DFT results

Cl at the (10-12)[1-210] symmetric tilt grain boundary in hcp Ru, 1.46 solute atoms per nm² | RPBE (remark: the same calculation in r2SCAN missed its lab check) | segregation energy at the most favorable segregation site, referenced to the lowest-energy bulk Ru site (negative means segregation is favorable): -0.91 eV
BN (F-43m), C on N's site next to O on N's site, in its lowest form at each charge | hybrid DFT (HSE06) (remark: not checked against measurements) | (+1/0) charge transition level above the VBM at -1.5% hydrostatic volume change: 0.263 eV | (+1/0) charge transition level above the VBM at +1.5% hydrostatic volume change: 0.286 eV | E_v-referenced +1/0 charge-state transition energy at -2% biaxial strain in the (001) plane, most favourable orientation: 0.251 eV | E_v-referenced +1/0 charge-state transition energy at +2% biaxial strain in the (001) plane, most favourable orientation: 0.173 eV | defect level E(+1/0) − E_v in the most stable orientation, uniaxially stressed along [110] to -1% strain: 0.258 eV | defect level E(+1/0) − E_v in the most stable orientation, uniaxially stressed along [110] to +1% strain: 0.242 eV
bare amorphous Al2O3, reaction aniline → NHPh* + H* (by N-H scission), 1.11 nm² cell, gas at 10 Pa | transition-state theory on HSE06-D3(BJ)//r2SCAN+rVV10 (remark: r2SCAN+rVV10 missed its lab check on sticking probabilities; one patch of a glass that a learned potential made) | Arrhenius activation energy of the surface reaction starting from the adsorbed state at 250 °C: 0.82 eV | decadic logarithm of the rate coefficient in s⁻¹ for reaction out of the adsorbed state at 250 °C: 5.3 | log10 k_r (reverse reaction, k_r in s⁻¹) at 250 °C: 4.4 | log₁₀ of the forward reaction rate per surface site (s⁻¹) at 250 °C, back reaction ignored: 4.3
Ti(N(CH3)2)Cl2 adsorbed on Si-terminated C54-TiSi2(111) | RPBE//rev-vdW-DF2 (remark: the same calculation in rev-vdW-DF2 missed its lab check) | formation energy w.r.t. Ti(s) + CH4(g) + NH3(g) + HCl(g) + H2(g): -1.05 eV